| Crystal | System | Functional | Remark | log10 of the prefactor of desorption of the gaseous product in s⁻¹ at 250 °C | log10[k_des(product) (s⁻¹)] at 250 °C |
|---|---|---|---|---|---|
| amorphous SiO2 film surface with an areal OH density of 4.1/nm² | reaction O-H* + Ir(acac)3 → O-Ir(acac)2* + Hacac (Ir(acac)3 = tris(acetylacetonato)iridium) at a full inhibitor layer of (dimethylamino)trimethylsilane (bound by SiMe3(NMe2) + H* → SiC3H9* + C2H7N; 2.8 per nm²), less one molecule per cell,, 1.45 nm² periodic slab, gas held at 10 Pa | transition-state theory on r2SCAN+rVV10 | not checked against measurements; one patch of a glass that a learned potential made; the slab has a lower form; with estimated vibrations | 19.3 | 10.3 |
| clean copper (111) surface | reaction [C4H9S]* + Ru(tmm)(CO)3 → [C4H9S]Ru(tmm)(CO)2* + CO (Ru(tmm)(CO)3 = tricarbonyl(trimethylenemethane)ruthenium) at a full inhibitor layer of butanethiol (bound by BuSH → C4H9S* + ½ H2; 6.1 per nm²), less one molecule per cell,, 1.48 nm² periodic slab, gas held at 10 Pa | transition-state theory on r2SCAN+rVV10 | not checked against measurements; with estimated vibrations | 14.5 | 9.0 |
| amorphous Al2O3 with 7.2 F per nm² | reaction F* + HfCl4 → Cl* + HfFCl3, 1.11 nm² cell, gas at 10 Pa | transition-state theory on r2SCAN+rVV10 | not checked against measurements; one patch of a glass that a learned potential made; other bonds change too; the slab has a lower form | 17.7 | 3.0 |
| Si(100)-2×1 fully covered by H–Si–Si–NH2 dimers with the same orientation along the row | reaction N-H* + Hf(MeCp)2Me(OMe) → N-Hf(MeCp)2(OMe)* + CH4 (Hf(MeCp)2Me(OMe) = methoxo(methyl)bis(methylcyclopentadienyl)hafnium), 1.18 nm² periodic slab, gas held at 10 Pa | transition-state theory on r2SCAN+rVV10 | not checked against measurements | 12.8 | 13.0 |